Computed values

formula & symmetry & theory & remark & total magnetic moment per atom [μB per atom] \\
\hline
ErNb3C4 & P2/c & r²SCAN & 4f moments left out & 0.0 \\
TbCd3 & P63/mmc & r²SCAN & 4f moments left out & 0.0 \\
K8(BO3)2(O2) & C2/m & r²SCAN+rVV10 & - & 0.0 \\
LiCuHfSe3 & Cmc21 & PBE & - & 0.0 \\
KHgAsO4 & Fdd2 & r²SCAN & - & 0.0 \\
NaSc4Se5 & R3m & PBEsol & - & 0.0 \\
hexagonal GST225 & P-3m1 & r²SCAN+D4 & - & 0.0 \\
Rb3KAuCl3 & Amm2 & r²SCAN+rVV10 & - & 0.0 \\
HgB4N4 & P-6m2 & optB86b-vdW & - & 0.0 \\
BaAcSb & I4/mmm & r²SCAN+rVV10 & - & 0.0 \\
BaI4 & P21 & r²SCAN & - & 0.0 \\
Li2CrO3 & Cmc21 & r²SCAN+U & - & 0.3 \\